Calculated properties

## a free-standing (111) film of 8 cation layers cut from polar orthorhombic (Pca21) Hf0.5Zr0.5O2, polar axis c, Hf and Zr in alternate planes, with 1 × (F⁻ added on the positive face and O replaced by F on the negative face) per 45 Å² cell
r2SCAN+rVV10 results
remark: not checked against measurements
surface stress along the cell's 7.14 Å edge (positive if tensile): 4.72 N/m
surface stress perpendicular to the cell's 7.14 Å edge (positive if tensile): 3.19 N/m
magnitude of the shear surface stress along the cell's 7.14 Å edge: 0.18 N/m